DFT results

PET-OMAD-S (machine-learned potential) gives NbCoSi (F-43m, #216) a longitudinal sound velocity v_l (polycrystalline) of 7.080 km/s, a transverse acoustic velocity v_T in polycrystalline form of 3.948 km/s and a Debye temperature Θ_D from the average sound velocity of 537.8 K. optB86b-vdW gives Pt3PdSi2 (Cm, #8) (remark: doubtful: it includes the strain energy of another functional's geometry) a ΔH_f of -0.65 eV atom⁻¹.